According to HSE06 hybrid DFT, ordered Mg$_2$Sn$_{0.5}$Ge$_{0.5}$O$_4$ in Cm, no. 8 has an average distance from Ge to its 6 nearest neighbors of 1.932 Å and an average distance from Sn to its 6 nearest neighbors of 2.060 Å.